| compound | symmetry | method | states at the Fermi level [per eV per atom] |
|---|---|---|---|
| CrRh2Pt8 | C2/m | r2SCAN | 1.19 |
| PtNiCo | P2₁/m | r2SCAN | 0.95 |
| Cu₄La₃P₄F₂ | I4/mmm | r2SCAN | 0.18 |
| YPtIn6 | P4/mmm | r2SCAN | 0.22 |
| Mo₅V₄ | C2/m | r2SCAN | 0.57 |
| PuCe₂La₃N₆ | C2/m | r2SCAN | 0.55 |
| In₂CuLa₂ | C2/m | r2SCAN | 0.87 |
| Ni14GeSb | P4/mmm | r2SCAN | 1.02 |
| AlMoW₃ | C2/m | r2SCAN | 0.48 |
| Pd₁₂Fe₆N | R3̄m | r2SCAN | 0.55 |
| ordered Rb₁.₅K₀.₅PdAs | Pm | r2SCAN+rVV10 | 0.31 |
| Mg₆Sc₂Y | P6/mmm | r2SCAN | 0.76 |
| Ba2Au6ZnAl | R-3m | r2SCAN | 0.40 |
| Ag4Al | P213 | r2SCAN | 0.25 |
| GaPtV | P2₁/m | r2SCAN | 0.44 |
| Hf3VSe8 | R-3m | r2SCAN+rVV10 | 0.26 |